HSE06 predicts that Al3GaTe6 (P1) (remark: doubtful: it includes the strain energy of another functional's geometry) has an Al₂Te₃–Ga₂Te₃ mixing energy (Imm2 endmembers as reference) of 0.378 meV per atom.